DFT results

Fe1 V2 W1 (Fm-3m) by MACE-MPA-0 (machine-learned potential) → polycrystalline P-wave velocity 6.005 km/s, transverse sound velocity vt of the polycrystalline aggregate 2.843 km/s, Debye temperature from elastic wave velocities 401.0 K